First-principles data

When C<sub>4</sub>H<sub>6</sub>O<sub>4</sub>Zn in P2<sub>1</sub>/c is calculated with r²SCAN+rVV10, the Zn-site V<sub>zz</sub> is 2.02 ×10²¹ V/m², the asymmetry parameter of the electric field gradient at Zn is 0.78, the magnitude of C<sub>Q</sub>(Zn) is 5.95 MHz and the frequency of the uppermost Zn NQR line is 1.63 MHz.
We ran DFT-r2SCAN on CaPt2AlSn in P4/nmm and found that its magnitude of C<sub>Q</sub>(Al) is 2.11 MHz, its frequency of the uppermost Al NQR line is 0.634 MHz, its Sn-site V<sub>zz</sub> is -7.94 ×10²¹ V/m² and its asymmetry parameter of the electric field gradient at Sn is 0.00.
When Mg2 O4 Pd1 in Cmmm is calculated with r²SCAN shifted to the HSE06 gap, the photon energy at which the direct absorption coefficient reaches 1 μm⁻¹ is 3.91 eV, the computed absorption threshold measured from the band-gap energy is 0.50 eV, the photon energy at which the direct absorption coefficient reaches 10 μm⁻¹ is 4.08 eV, the absorption coefficient at 589 nm from direct transitions is 0.00 per μm and the theoretical maximum power conversion efficiency of a 0.5 μm thick solar cell from direct absorption is 0.1 %.
When F6 Ge2 Zn1 in C2/c is calculated with r²SCAN+rVV10, the average Bader volume of Zn is 9.0 Å³, the average Bader volume of Ge is 22.7 Å³ and the average Bader volume of F is 14.9 Å³.
When Ni1 S4 Zr2 in Cm is calculated with GW (G0W0@HSE06), the spectral weight of the quasiparticle peak at the VBM is 0.72 and the quasiparticle renormalization factor Z at the CBM is 0.75.
We ran DFT-r2SCAN on Ir2 Ru1 Ti3 in P4/mmm and found that its formation energy from the elements is -0.9 eV per atom.
We ran r²SCAN+U on Co3Sb(PO4)4 in Pm and found that its largest sphere-integrated spin magnetic moment is 2.97 μB.
When NbIrCuIn in F-43m is calculated with DFT-r2SCAN, the formation energy from the elements is -0.3 eV per atom.
When Cu1 Ga1 Ni1 Pt1 in F-43m is calculated with DFT-r2SCAN (remark: elastically unstable), the D<sub>calc</sub> is 12.6 g/cm³.
We ran r²SCAN+rVV10 on I2 La2 Pd1 in R-3m and found that its minimum lanthanum–palladium bond distance d<sub>min</sub> is 2.99 angstrom and its minimum lanthanum–iodine bond distance d<sub>min</sub> is 3.32 angstrom.
When Ca6 O8 V1 in I4/mmm is calculated with r²SCAN+U, the N<sub>v</sub> at 300 K is 9.2e+19 cm⁻³, the energy separation to the next valence band of the same spin is 1.77 eV and the energy separation between the spin-up and spin-down valence-band maxima is 1.77 eV.
We ran r²SCAN+rVV10 on Ba6 Br3 P1 Se2 in C2/m and found that its Fermi-level density of states is 0.34 per eV per atom.